Calculated properties

| crystal | space group | system | functional | result |
|---|---|---|---|---|
| Au2SbF8 | C2/m | - | r²SCAN+rVV10 | phonon band centre 268 cm⁻¹; Debye temperature from the mean lattice vibrational frequency 514 K; max. phononic bandgap width 246 cm⁻¹; zero-point energy 49.9 meV per atom; constant-volume specific heat (Cv, 298 K) 0.343 J g⁻¹ K⁻¹ |
| LaAgTeS | R3̄m | n-type carriers | r²SCAN with spin–orbit coupling | thermopower at 600 K for a doping level of 1e+18 cm⁻³ -667 μV/K; thermopower at 600 K for a doping level of 1e+19 cm⁻³ -469 μV/K; thermopower at 600 K for a doping level of 1e+20 cm⁻³ -272 μV/K; thermopower at 600 K for a doping level of 1e+21 cm⁻³ -96 μV/K |